[ωB97M-V//ωB97X-D3(BJ)] the gas-phase dissociation IrI(CO)2 → Ir(CO)2 + I (remark: not checked against measurements; includes a large, rough spin-orbit shift): bond dissociation energy (BDE) at 0 K = 2.56 eV
[CCSD(T)//ωB97X-D3(BJ)] splitting of a free CF3CN molecule into neutral CF3C and N fragments, parent molecule: trifluoroacetonitrile (remark: not checked against measurements): bond dissociation energy (BDE) at 0 K = 9.12 eV
[CCSD(T)//ωB97X-D3(BJ)] the gas-phase dissociation RuBr2(CO)2 → RuBr2(CO) + CO (remark: not checked against measurements): bond dissociation energy (BDE) at 0 K = 1.69 eV
[PBE0-D3(BJ)//ωB97X-D3(BJ)] splitting of a free AlH(OH)2 molecule into neutral Al(OH)2 and H fragments (remark: not checked against measurements): bond dissociation energy (BDE) at 0 K = 3.44 eV
[B2GP-PLYP-D3(BJ)//ωB97X-D3(BJ)] the gas-phase dissociation TiCl2(OtBu) → TiCl2 + OtBu (remark: not checked against measurements): bond dissociation energy (BDE) at 0 K = 4.82 eV
[ωB97M-V//ωB97X-D3(BJ)] gas-phase dissociation HfH(iPr)3 → HfH(iPr)2 + iPr (remark: not checked against measurements): bond dissociation energy (BDE) at 0 K = 3.25 eV
[PBE0-D3(BJ)//ωB97X-D3(BJ)] the gas-phase dissociation NEtMe2 → CH3N(CH2)CH2CH3 + H, parent molecule: ethyldimethylamine (remark: not checked against measurements): bond dissociation energy (BDE) at 0 K = 3.73 eV
[B2GP-PLYP-D3(BJ)//ωB97X-D3(BJ)] the gas-phase dissociation MoOCl(OMe) → MoO(OMe) + Cl (remark: not checked against measurements): bond dissociation energy (BDE) at 0 K = 4.35 eV
[PBE0-D3(BJ)//ωB97X-D3(BJ)] gas-phase Zr(SiH3)4 fragmentation yielding Zr(SiH3)3 and SiH3 (remark: not checked against measurements): bond dissociation energy (BDE) at 0 K = 2.28 eV
[r2SCAN-D4//ωB97X-D3(BJ)] splitting of a free TeO2Cl molecule into neutral TeO2 and Cl fragments (remark: not checked against measurements): bond dissociation energy (BDE) at 0 K = 1.40 eV
[PBE0-D3(BJ)//ωB97X-D3(BJ)] gas-phase SiCl2(NH2) fragmentation yielding SiCl2 and NH2 (remark: not checked against measurements): bond dissociation energy (BDE) at 0 K = 2.83 eV
[r2SCAN-D4//ωB97X-D3(BJ)] splitting of a free CrS3 molecule into neutral CrS2 and S fragments (remark: not checked against measurements): bond dissociation energy (BDE) at 0 K = 3.50 eV
[ωB97M-V//ωB97X-D3(BJ)] splitting of a free WF2(NH2) molecule into neutral WF(NH2) and F fragments (remark: not checked against measurements; a ground state's spin is unsure): bond dissociation energy (BDE) at 0 K = 5.69 eV
[ωB97M-V//ωB97X-D3(BJ)] the gas-phase dissociation LaCl2 → LaCl + Cl (remark: not checked against measurements; a ground state's spin is unsure; spin-contaminated): bond dissociation energy (BDE) at 0 K = 5.18 eV
[PBE0-D3(BJ)//ωB97X-D3(BJ)] gas-phase AlCl(OH)2 fragmentation yielding AlCl(OH) and OH (remark: not checked against measurements): bond dissociation energy (BDE) at 0 K = 5.22 eV
[r2SCAN-D4//ωB97X-D3(BJ)] the gas-phase dissociation Sn(OH)(OiPr) → Sn(OiPr) + OH (remark: not checked against measurements): bond dissociation energy (BDE) at 0 K = 4.03 eV
[PBE0-D3(BJ)//ωB97X-D3(BJ)] gas-phase dissociation HfCpF3 → HfF3 + Cp (remark: not checked against measurements): bond dissociation energy (BDE) at 0 K = 4.26 eV
[CCSD(T)//ωB97X-D3(BJ)] homolytic cleavage of the Ga–Cl bond in gaseous GaCl (remark: not checked against measurements): bond dissociation energy (BDE) at 0 K = 4.71 eV
[PBE0-D3(BJ)//ωB97X-D3(BJ)] gas-phase dissociation AsH2Ph → AsH2 + Ph (remark: not checked against measurements): bond dissociation energy (BDE) at 0 K = 3.05 eV
[r2SCAN-D4//ωB97X-D3(BJ)] the gas-phase dissociation SiMe3(NMe2) → SiMe2(NMe2) + CH3 (remark: not checked against measurements): bond dissociation energy (BDE) at 0 K = 3.52 eV
[r2SCAN-D4//ωB97X-D3(BJ)] gas-phase dissociation C6H5I → Ph + I, parent molecule: iodobenzene (remark: not checked against measurements): bond dissociation energy (BDE) at 0 K = 2.71 eV
[B2GP-PLYP-D3(BJ)//ωB97X-D3(BJ)] the gas-phase dissociation LaBr → La + Br (remark: not checked against measurements; includes a large, rough spin-orbit shift; a ground state's spin is unsure; spin-contaminated; an atom's spin-orbit lowering may be too small): bond dissociation energy (BDE) at 0 K = 4.60 eV
[CCSD(T)//ωB97X-D3(BJ)] gas-phase InH3(OH2) fragmentation yielding InH3 and H2O (remark: not checked against measurements): bond dissociation energy (BDE) at 0 K = 0.43 eV
[PBE0-D3(BJ)//ωB97X-D3(BJ)] gas-phase dissociation c-C3F6O → C2F3O (SMILES F[C]1OC1(F)F) + CF3, parent molecule: hexafluoropropylene oxide (remark: not checked against measurements): bond dissociation energy (BDE) at 0 K = 3.99 eV
[B2GP-PLYP-D3(BJ)//ωB97X-D3(BJ)] gas-phase dissociation ZrCl3(dmp) → ZrCl2(dmp) + Cl, dmp: 3-dimethylaminopropyl (remark: not checked against measurements): bond dissociation energy (BDE) at 0 K = 4.99 eV
[CCSD(T)//ωB97X-D3(BJ)] splitting of a free TaHF3 molecule into neutral TaF3 and H fragments (remark: not checked against measurements): bond dissociation energy (BDE) at 0 K = 2.51 eV
[PBE0-D3(BJ)//ωB97X-D3(BJ)] gas-phase Sc(NH2)3 fragmentation yielding Sc(NH2)2 and NH2 (remark: not checked against measurements): bond dissociation energy (BDE) at 0 K = 4.22 eV
[ωB97M-V//ωB97X-D3(BJ)] gas-phase dissociation SbH2(tBu) → SbH(tBu) + H (remark: not checked against measurements): bond dissociation energy (BDE) at 0 K = 2.80 eV
[PBE0-D3(BJ)//ωB97X-D3(BJ)] gas-phase dissociation (SiMe2O)3 → C6H17O3Si3 (SMILES [CH2][Si]1(C)O[Si](C)(C)O[Si](C)(C)O1) + H, parent molecule: hexamethylcyclotrisiloxane (remark: not checked against measurements): bond dissociation energy (BDE) at 0 K = 4.21 eV
[CCSD(T)//ωB97X-D3(BJ)] the gas-phase dissociation Bi(OMe)2 → Bi(OMe) + OCH3 (remark: not checked against measurements): bond dissociation energy (BDE) at 0 K = 2.23 eV
[ωB97M-V//ωB97X-D3(BJ)] the gas-phase dissociation CH3 → CH2 + H (remark: not checked against measurements): bond dissociation energy (BDE) at 0 K = 4.71 eV
[CCSD(T)//ωB97X-D3(BJ)] the gas-phase dissociation Mg(vinyl)Cl → MgCl + C2H3 (remark: not checked against measurements): bond dissociation energy (BDE) at 0 K = 3.08 eV